DFT results

- NiMn2TiO6 (R-3, rhombohedral): r2SCAN+U free energy of adsorption ΔG_ads of OH 0.82 eV, overpotential for water oxidation to O₂ 0.53 V, ΔG_O* − ΔG_OH* 1.76 eV
- NbMo3B5 (Cmcm, orthorhombic), H interstitial defect: revTPSS binding energy of a single interstitial H atom -1.34 eV, ΔV on adding one H atom 2.8 Å³, change in total magnetic moment of the cell on adding one H atom 0.00 μB